Simulation summary

With r2SCAN+rVV10, we obtain for an m-HfO$_2$ (-101) slab in vacuum (P21/c, 8 cation layers) (with 1 H2O taken up on each face per 35 Å² cell) (remark: not checked against measurements) a layer-averaged cation Bader charge (cation layer 1 from the surface, mean of top and bottom) of 2.63 e, a layer-averaged cation Bader charge (cation layer 2 from the surface, mean of top and bottom) of 2.65 e, a layer-averaged cation Bader charge (cation layer 3 from the surface, mean of top and bottom) of 2.65 e and a layer-averaged cation Bader charge (cation layer 4 from the surface, mean of top and bottom) of 2.65 e. Calculations on a vacancy of W in free-standing monolayer WS2 (2H) under 2% biaxial compression with HSE06 (remark: such sites, shapes and spins missed their lab check) yield a net magnetic moment from spin at q = +1 of 1 Bohr magnetons, a net magnetic moment from spin at q = 0 of 0.0 Bohr magnetons and a net magnetic moment from spin at q = -1 of 1 Bohr magnetons. With transition-state theory on rev-vdW-DF2//r2SCAN+rVV10, we obtain for MoO2Cl2 adsorbed on a full inhibitor layer of (dimethylamino)trimethylsilane (bound by SiMe3(NMe2) + H* → SiC3H9* + C2H7N; 2.0 per nm²), less one molecule per cell, on β-Si3N4(0001) with 6.0 OH and 6.0 NH per nm² (1.50 nm² cell, gas at 10 Pa) (remark: not checked against measurements; the slab has a lower form; with estimated vibrations) a log₁₀ of the equilibrium fractional surface coverage of the undissociated molecule at 400 °C, reactions excluded of -8.9. Calculations on gaseous NiOI (name: iodooxonickel) with ωB97X-D3(BJ) yield a Ni-O internuclear distance of 1.644 Å, a Ni-I internuclear distance of 2.409 Å and an I–Ni–O angle of 180 degrees. Calculations on molecular N$_2$ trapped interstitially in an amorphous In/Ga/Zn oxide, In:Ga:Zn = 2:2:1 (at a site beside a void where it rests at charge 0 as an N2 molecule, with N bonded to no metal, and N bonded to no metal, Fermi level at the conduction band minimum, against N2 gas) with r2SCAN (remark: a learned potential made the glass; not checked against measurements; without dispersion; one site in one model) yield an E$_f$ (q = 0) of 1.10 eV. Calculations on the transition state for diffusion of H into the Al-terminated γ-TiAl(110) surface (indices of the four-atom cell, 1.5 H atoms/nm², between its most stable site up to 2.15 Å deep and that 2.15 to 4.3 Å deep) with rev-vdW-DF2 yield a maximum host-atom displacement of 0.15 Å and a host-lattice distortion energy E$_{dist}$ of 0.14 eV. With PBEsol, we obtain for HfO$_2$ (polar orthorhombic Pca2₁) doped with La on 6.25% of the cation sublattice and charge-balanced by vacancies on 1.56% of O sites (stress-free, one quasi-random Hf30La2O63 cell, uniform polarization reversal with oxygen crossing the cation planes, through Pbcm) (remark: the same calculation in r2SCAN+rVV10 missed its lab check; real films switch at far lower fields) a forward-switching intrinsic E$_c$, from the steepest gradient of the energy–polarization path of 17.9 MV/cm and an intrinsic E$_c$ from the steepest slope of the path (backward) of 17.8 MV/cm. With r2SCAN, we obtain for an O atom (bonded to 2 In and 2 Zn; 3.70 Å from the defect) at an O vacancy holding two H (charge +2; as one H on metal and a hydroxyl; the missing O was bonded to 2 In and 2 Zn; nearest metals In at 2.0 Å, In at 2.2 Å, Zn at 2.2 Å, Zn at 2.3 Å and Ga at 3.4 Å) in low-density non-crystalline InGaZnO$_4$ (mass density 5.24 g/cm³) (remark: such values missed their lab check; a learned potential made the glass) a NQCC C_Q for ¹⁷O of 2.53 MHz and an EFG tensor asymmetry of 0.76. With optB88-vdW//rev-vdW-DF2, we obtain for the reaction Rh(EtCp)(cod)* → Rh(EtCp)* + cod* on Rh(111) (cod: 1,5-cyclooctadiene) (remark: the same calculation in rev-vdW-DF2 missed its lab check; DFT didn't follow the whole path) an activation energy from the adsorbed reactant of 1.46 eV and an E$_{TS}$ relative to the gas-phase reactant of -0.16 eV. With ωB97X-D3(BJ), we obtain for gaseous IrCp(NH3)⁺ (doublet, cation of: ammine(cyclopentadienyl)iridium) a zero-point energy E$_{ZP}$ of 3.362 eV. Calculations on La-substituted wurtzite Ga$_{0.75}$Sc$_{0.25}$N (12.5% cation-site substitution) (stress-free, one quasi-random Ga30Sc12La6N48 cell) with LDA (remark: not checked against measurements) yield an electromechanical coupling coefficient k_t² of 12.3 %. Calculations on the dissociation step *SiCl$_2$CH$_2$CHCH$_2$ → *CH$_2$CHCH$_2$ + *SiCl$_2$ on the (111) facet of NiSi terminated by both Ni and Si with rev-vdW-DF2 (remark: this method missed its lab check; the saddle has no imaginary mode on a rigid slab) yield an activation energy from the adsorbed reactant of 1.41 eV. With r2SCAN, we obtain for Ag-doped Σ7 (321)[-111] symmetric tilt grain boundary in bcc Mo (one solute atom per 0.93 nm²) (remark: this method missed its lab check) an energy change on moving the solute from a substitutional site in bulk Mo to the most stable segregation site of -0.82 eV. Calculations on the dissociation of adsorbed CH$_2$ into adsorbed CH and H on C-precovered Ir(111) (3.9 C atoms per nm²) (1.03 nm² cell) with r2SCAN+rVV10//rev-vdW-DF2 (remark: the same calculation in rev-vdW-DF2 missed its lab check on clean surfaces' barriers; the layer rearranges into a lower form than its reference; the search may have missed a lower arrangement of the layer; the top lies below the separated reactants or products) yield an activation energy of the reverse reaction from the separately adsorbed products of 0.49 eV. With rev-vdW-DF2, we obtain for Mo(N(CH3)2)3 adsorbed on Si-terminated hexagonal MoSi2(10-11) (remark: this method missed its lab check) a formation energy referenced to solid Mo and gas-phase CH$_4$, NH$_3$ and H$_2$ of 4.40 eV. Calculations on RhF$_6$/RhAl(110) with mixed Al/Rh termination with rev-vdW-DF2 (remark: this method missed its lab check; some starts fell apart, so it may be short-lived) yield an adsorption energy (negative values indicate binding) of -5.40 eV and a reaction energy of formation from solid rhodium, gaseous HF and gaseous H$_2$ of 1.90 eV. Calculations on a wurtzite-phase GaN (0001) layer between two grounded Ti-terminated TiN (111) contacts (8 cation planes thick, rock-salt TiN strained to fit the film, abrupt single-domain model, at the interface that the polarization points away from) with r2SCAN+rVV10 (remark: not checked against measurements; the electrode is strained by up to 6.6%) yield a vertical distance between the outermost film cations and the electrode's surface plane of 2.64 Å, an electrode rumpling (first atomic layer) of 0.00 Å, a net Bader charge on the half of the electrode adjacent to the interface of 5.53 e/nm², a ⟨q$_{Bader}$⟩ of the film's outermost N atoms of -1.66 e and a z(outermost N) − z(outermost cations) in the film (z pointing outward) of 0.64 Å. Calculations on the reaction HCOOH* → HCO* + OH* on Ru(0001) precovered with 1.3 (EtCp) per nm² (1.59 nm² cell) with rev-vdW-DF2 (remark: this method missed its lab check on clean surfaces' barriers; an adsorbed state may be short-lived) yield an activation energy of the reverse reaction from the separately adsorbed products of 0.82 eV. Calculations on Se at a substitutional site (Se$_{\mathrm{C}}$) in diamond (C) (in the growth that favours it most, with chemical potentials relative to the elements of 0 eV for Se and 0.12 eV for C) with r2SCAN with HSE06 band edges (remark: not converged with the cell's size; not checked against measurements) yield a formation energy E$_f$ of the defect with charge +1 for a Fermi level at the top of the valence band of 10.89 eV, a formation energy E$_f$ of the defect with charge 0 for a Fermi level at the top of the valence band of 14.81 eV and a formation energy E$_f$ of the defect with charge -1 for a Fermi level at the top of the valence band of 19.80 eV. Calculations on H⁻ formation from gaseous SbH$_2$ by electron-induced ion-pair dissociation, leaving SbH⁺ with PBE0-D3(BJ)//ωB97X-D3(BJ) (remark: not checked against measurements) yield a thermochemical threshold E$_{th}$(0 K) of 10.69 eV. With transition-state theory with Eckart tunneling on PBE0-D3(BJ)//ωB97X-D3(BJ), we obtain for the gas-phase ligand exchange Rh(acac)(cod) + BH3 → RhH(cod) + BH2OC(CH3)(CHC(CH3)(O)) (acac: acetylacetonate, cod: 1,5-cyclooctadiene) (remark: not checked against measurements; a lower saddle may exist; overstated, as the saddle lies below the reactants) a log10 k$_{HPL}$ at 100 °C (k in cm³/molecule/s) of -11.9, a log10 k$_{HPL}$ at 200 °C (k in cm³/molecule/s) of -12.3, a log10 k$_{HPL}$ at 300 °C (k in cm³/molecule/s) of -12.5 and a log10 k$_{HPL}$ at 400 °C (k in cm³/molecule/s) of -12.6. Calculations on Sc-substituted wurtzite AlN (8.33% cation-site substitution) (stress-free, one quasi-random Al44Sc4N48 cell) with HSE06 (remark: the same calculation in r2SCAN+rVV10 missed its lab check) yield a high-frequency dielectric constant perpendicular to the c axis of 4.29 and an ε∞ (E ∥ c) of 4.48. Calculations on the reaction 1/2 S2(g) → S(surface) on initially bare Cu(111), after adsorbing 1.5 S per nm² (0.66 nm² cell) with RPBE//r2SCAN+rVV10 (remark: r2SCAN+rVV10 missed its lab check) yield an average ΔE of reaction over the coverage range from zero to the present coverage of -1.48 eV. Calculations on H-decorated O vacancy near the interface of amorphous HfO$_2$ on amorphous InGaZn$_4$O$_7$ (1.8 Å into the amorphous InGaZn4O7 from interface 1) with r2SCAN (remark: one site in one model; a lower structure may be missing; the passivant doesn't stay bonded at the defect; not checked against measurements) yield a binding energy E$_b$ referenced to an isolated H atom, positive for a bound state, for the Fermi level at the valence band maximum of amorphous InGaZn$_4$O$_7$ of 4.28 eV, a binding energy of H relative to a free H atom (positive if bound), Fermi level at midgap of amorphous InGaZn$_4$O$_7$ of 3.62 eV and a binding energy E$_b$ referenced to an isolated H atom, positive for a bound state, for the Fermi level at the conduction band minimum of amorphous InGaZn$_4$O$_7$ of 2.96 eV. Calculations on Si on N's site in wurtzite AlN (space group P63mc) (net spin 1 μB at charge 0 and 0 μB at charge -1) with HSE06 (remark: such values missed their lab check) yield a reorganisation energy λ for q = 0, starting at the q = -1 equilibrium geometry of 0.68 eV, a HR factor, q = 0, starting at the q = -1 geometry of 12, an effective mode energy in charge state 0, one-dimensional 0/-1 configuration coordinate of 47 meV, a reorganisation energy λ for q = -1, starting at the q = 0 equilibrium geometry of 0.70 eV, a HR factor, q = -1, starting at the q = 0 geometry of 12 and an effective mode energy in charge state -1, one-dimensional 0/-1 configuration coordinate of 48 meV. With harmonic transition-state theory on optB88-vdW//rev-vdW-DF2, we obtain for the reaction CH$_3$CH(O)CH$_2$NC(a) → CH$_2$CH(O)CH$_2$NC(a) + H(a) on δ-Ni$_2$Si(100), Ni termination, b < a < c axis convention (remark: the same calculation in rev-vdW-DF2 missed its lab check on barriers) a log10(k$_1$/s⁻¹), forward step, T = 200 °C of 3.3, a log10(k$_1$/s⁻¹), forward step, T = 300 °C of 5.0, a log10(k$_1$/s⁻¹), forward step, T = 400 °C of 6.3 and a log10 of the site-normalized backward rate constant in s⁻¹ at unit coverages, 300 °C of 9.2. Calculations on the reaction Mg-O + H2O → Mg-OH + H-O of one molecule with one Mg-O bond in a-CaMgSi$_2$O$_6$ (at one 2.01 Å bond picked as typical, with the attacked Mg bonded to 6 O, and the leaving O to 1 Si, 2 Mg and 1 Ca at angles of 100°, 110° and 126° to the bond) with r2SCAN on r2SCAN+rVV10 geometries (remark: the same calculation in r2SCAN+rVV10 missed its lab check on reaction energies; a learned potential made the glass; other bonds change too; the search is unsure in glasses with a metal; the attacked bond doesn't fully break) yield an energy of reaction from the separated gas molecule and glass, negative when energetically favored of 0.90 eV. With HSE06-D3(BJ)//r2SCAN+rVV10, we obtain for the reaction Mo(CO)6 → Mo(CO)5* + CO at a full inhibitor layer of 1,3-dimethylimidazol-2-ylidene (bound by IMe + H* → C5H9N2*; 0.7 per nm²) on amorphous SiO2 with 4.1 OH per nm² (1.45 nm² cell) (remark: not checked against measurements; one patch of a glass that a learned potential made; the slab has a lower form) an E(adsorbed products) − E(separated reactants) of -0.33 eV and a reaction energy from the separated reactants to the separated products of -0.10 eV. Calculations on the process AlH$_2$(OSiH$_3$)(g) + e⁻ → AlH(OSiH$_3$)(g) + H⁺(g) + 2e⁻ with r2SCAN-D4//ωB97X-D3(BJ) (remark: not checked against measurements) yield a thermochemical threshold E$_{th}$(0 K) of 17.01 eV. Calculations on the reaction Si-H* + SnCl4 → Si-Cl* + SnHCl3 on Si(110), with one H on each top Si atom (1.25 nm² cell) with HSE06-D3(BJ)//r2SCAN+rVV10 with a CCSD(T) cluster correction (remark: r2SCAN+rVV10 missed its lab check on barriers) yield a TS energy relative to separated reactants of 1.19 eV. With optB86b-vdW on r2SCAN geometries, we obtain for V$_{\mathrm{Al}}$ migration in RuAl (space group Pm-3m) (self-diffusion, rich limits set by the pure elements or spontaneous vacancies, ignoring other compounds) (remark: the same calculation in r2SCAN missed its lab check; a structure wasn't relaxed in its final electronic state; the vacancy wasn't relaxed in its final electronic state; diffusion in real samples may be far faster) a diffusion activation energy at the equilibrium vacancy concentration under Ru-rich conditions of 5.42 eV and a diffusion activation energy at the equilibrium vacancy concentration under Al-rich conditions of 6.68 eV. With r2SCAN + T-matrix and Boltzmann transport, we obtain for Cu replacing Al (Cu$_{\mathrm{Al}}$) in corundum (Al$_2$O$_3$) (charge -2, Cu relaxed off the site, no free-carrier scattering, 1e20 defects/cm³, averaged over directions) (remark: this method missed its lab check on dopants that give free carriers; the defect's scattering is probably a little low; may not be converged in the phonon mesh) a phonon thermal conductivity at 300 K with mean free paths limited to 20 nm by boundary scattering of 10.7 W/m-K, a phonon thermal conductivity at 300 K with mean free paths limited to 100 nm by boundary scattering of 16.6 W/m-K and a phonon thermal conductivity at 300 K with mean free paths limited to 1000 nm by boundary scattering of 23.5 W/m-K.